Computed values

orthorhombic CsPbBr3(010) (4.5 Å film) was studied in DFT-PBEsol, where its surface energy γ equals 0.13 J m⁻². Within PET-OMat-S (machine-learned potential), WSiC2(11-20) (R3m) (4.6 Å film) is found to have a surface energy γ of 1.96 J m⁻². ordered NbAs0.5P0.5(010) (Pc) (9.6 Å film) was studied in PET-OMAD-S (machine-learned potential), where its surface energy γ equals 1.99 J m⁻². FeGa3(001) (P4_2/mnm) (6.6 Å film) was studied in PET-OMat-S (machine-learned potential), where its surface energy γ equals 1.48 J m⁻². Within DFT (r2SCAN), CdGePAs(11-20) (R3m) (10.2 Å film) is found to have a surface energy γ of 0.27 J m⁻². Within MACE-MPA-0 (machine-learned potential), β-GaAlO3(001) (11.2 Å film) is found to have a surface energy γ of 1.87 J m⁻². HfZr2CN2(010) (Imm2) (9.2 Å film) was studied in PET-OMAD-S (machine-learned potential), where its surface energy γ equals 1.55 J m⁻². Within DFT (LDA), the (001) surface of Na3AsS4 (I-43m) (14.0 Å film) (remark: doubtful: it includes the strain energy of another functional's geometry) is found to have a surface energy γ of 0.45 J m⁻². The (001) surface of pyrite FeS2 (Pa-3) (10.6 Å film) was studied in DFT-PBE (remark: doubtful: it includes the strain energy of another functional's geometry), where its surface energy γ equals 1.07 J m⁻². Within PW91, WC-type CrC(11-20) (6.7 Å film) (remark: doubtful: it includes the strain energy of another functional's geometry) is found to have a surface energy γ of 3.47 J m⁻². Within vdW-DF-C09, the (100) surface of RuO2 (P42/mnm) (4.5 Å film) is found to have a surface energy γ of 2.02 J m⁻². B1 AgCl(001) (10.9 Å film) was studied in PW91, where its surface energy γ equals 0.18 J m⁻². Within DFT-PBE, the (100) surface of SiGeO4 (P21) (13.2 Å film) is found to have a surface energy γ of 1.47 J m⁻². The (11-20) surface of TaPbS2 (P63/mmc) (8.2 Å film) was studied in DFT (LDA), where its surface energy γ equals 1.37 J m⁻². L10 TiGa(101) (9.1 Å film) was studied in DFT-PBEsol, where its surface energy γ equals 1.76 J m⁻². Within PW91, hcp Tc(0001) (P6_3/mmc) (13.2 Å film) (remark: doubtful: it includes the strain energy of another functional's geometry) is found to have a surface energy γ of 2.19 J m⁻². The (11-20) surface of MgZn3O4 (R3m) (8.1 Å film) was studied in DFT (LDA) (remark: doubtful: it includes the strain energy of another functional's geometry), where its surface energy γ equals 1.30 J m⁻². Within DFT-PBE, the (11-20) surface of Co2Pd (P-3m1) (3.9 Å film) is found to have a surface energy γ of 1.89 J m⁻². Within DFT (LDA), Ag3Zn(010) (C2/m) (5.7 Å film) is found to have a surface energy γ of 1.35 J m⁻². WGeSi(001) (Cmcm) (11.5 Å film) was studied in PET-OMat-S (machine-learned potential), where its surface energy γ equals 1.66 J m⁻². fcc Ni(001) (6.9 Å film) was studied in WC (remark: doubtful: it includes the strain energy of another functional's geometry), where its surface energy γ equals 2.62 J m⁻². Experiment gives Ni (Fm-3m) a mean surface energy of 1.81 J/m² (solid at melting point). Within PET-OMat-S (machine-learned potential), the (11-20) surface of wurtzite AlAs (P63mc) (10.0 Å film) is found to have a surface energy γ of 0.64 J m⁻². The (001) surface of Pt2GeSi (P21/c) (11.0 Å film) was studied in DFT-PBEsol, where its surface energy γ equals 1.50 J m⁻². Within DFT (LDA), Au2Cu(0001) (P-3m1) (20.1 Å film) is found to have a surface energy γ of 0.93 J m⁻².